DFT results

Q: What does PBEsol give for Nb3TiCN3 in P4mm?
A: The elastic constant C33 is 694.9 GPa, the elastic constant C44 is 122.4 GPa, the Poisson's ratio (Hill average) is 0.265, the longitudinal speed of sound in a polycrystal is 8.559 km/s, the transverse speed of sound in a polycrystal is 4.840 km/s and the elastic Debye temperature is 734.9 K.

Q: What does PBEsol give for TaTi3C2N2 in P4/mmm?
A: The elastic constant C33 is 669.0 GPa, the elastic constant C44 is 188.4 GPa, the Poisson's ratio (Hill average) is 0.213, the longitudinal speed of sound in a polycrystal is 8.657 km/s, the transverse speed of sound in a polycrystal is 5.226 km/s and the elastic Debye temperature is 801.1 K.

Task: estimate the PBEsol result for MgYZn2Al in I-4m2.
Answer: elastic constant C33 114.7 GPa, elastic constant C44 46.31 GPa, Poisson's ratio (Hill average) 0.272, longitudinal speed of sound in a polycrystal 5.165 km/s, transverse speed of sound in a polycrystal 2.892 km/s and elastic Debye temperature 358.5 K

Q: What does HSE06 give for Y3Ag2Ga in P4/mmm?
A: The elastic constant C33 is 107.8 GPa, the elastic constant C44 is 43.27 GPa, the Poisson's ratio (Hill average) is 0.273, the longitudinal speed of sound in a polycrystal is 4.233 km/s, the transverse speed of sound in a polycrystal is 2.365 km/s and the elastic Debye temperature is 272.7 K.

Q: What does PBEsol give for Sc3Au2Zn in P4/mmm?
A: The elastic constant C33 is 126.8 GPa, the elastic constant C44 is 60.16 GPa, the Poisson's ratio (Hill average) is 0.324, the longitudinal speed of sound in a polycrystal is 4.231 km/s, the transverse speed of sound in a polycrystal is 2.158 km/s and the elastic Debye temperature is 271.9 K.

Q: What does SG4 give for La3O4I in P4/mmm?
A: The elastic constant C33 is 64.80 GPa, the elastic constant C44 is 15.08 GPa, the Poisson's ratio (Hill average) is 0.275, the longitudinal speed of sound in a polycrystal is 3.950 km/s, the transverse speed of sound in a polycrystal is 2.201 km/s and the elastic Debye temperature is 268.0 K.

Task: estimate the HSE06 result for SrPbCu2Sb2 in P-3m1.
Answer: elastic constant C33 63.26 GPa, elastic constant C44 30.56 GPa, Poisson's ratio (Hill average) 0.255, longitudinal speed of sound in a polycrystal 3.618 km/s, transverse speed of sound in a polycrystal 2.075 km/s and elastic Debye temperature 232.8 K

Q: What does PBEsol give for NaLiTe in P4/nmm?
A: The elastic constant C33 is 42.07 GPa, the elastic constant C44 is 14.40 GPa, the Poisson's ratio (Hill average) is 0.252, the longitudinal speed of sound in a polycrystal is 3.554 km/s, the transverse speed of sound in a polycrystal is 2.046 km/s and the elastic Debye temperature is 232.7 K.

Q: What does PBEsol give for ZrV2C2 in R-3m?
A: The elastic constant C33 is 409.2 GPa, the elastic constant C44 is 78.69 GPa, the Poisson's ratio (Hill average) is 0.283, the longitudinal speed of sound in a polycrystal is 7.645 km/s, the transverse speed of sound in a polycrystal is 4.207 km/s and the elastic Debye temperature is 617.4 K.

Task: estimate the HSE06 result for SrMgCu2Si2 in P-3m1.
Answer: elastic constant C33 106.5 GPa, elastic constant C44 39.61 GPa, Poisson's ratio (Hill average) 0.217, longitudinal speed of sound in a polycrystal 5.571 km/s, transverse speed of sound in a polycrystal 3.350 km/s and elastic Debye temperature 417.2 K

Q: What does PBEsol give for K2RhO2F in P-3m1?
A: The elastic constant C33 is 151.4 GPa, the elastic constant C44 is 48.59 GPa, the Poisson's ratio (Hill average) is 0.257, the longitudinal speed of sound in a polycrystal is 5.987 km/s, the transverse speed of sound in a polycrystal is 3.425 km/s and the elastic Debye temperature is 473.6 K.

Q: What does r2SCAN give for bismuth oxyselenide (Bi2O2Se) in I4/mmm (at 2.5 GPa)?
A: The elastic constant C33 is 142.5 GPa, the elastic constant C44 is 17.02 GPa, the Poisson's ratio (Hill average) is 0.341, the longitudinal speed of sound in a polycrystal is 3.876 km/s, the transverse speed of sound in a polycrystal is 1.904 km/s and the elastic Debye temperature is 242.3 K.
In experiments on Bi2O2Se (I4/mmm) at ambient pressure, the Poisson's ratio is 0.36, the longitudinal speed of sound is 3541 m/s and the transverse speed of sound is 1637 m/s.